Simulation summary

Formula; Functional; Remark; Energy of reaction with all species adsorbed separately [eV]
surface reaction CH3C(C)C(CH2)CH2(ads) + O(ads) → CH3C(C)C(CH)CH2(ads) + OH(ads) on Ru(10-15); rev-vdW-DF2; not checked against measurements; 0.60